formula  symmetry  method  closest W–W contact distance [angstrom]  Nb–W nearest-neighbor distance [angstrom]  Ta–W nearest-neighbor distance [angstrom]
TaNbW14  Cmmm  r2SCAN meta-GGA  2.73  2.76  2.76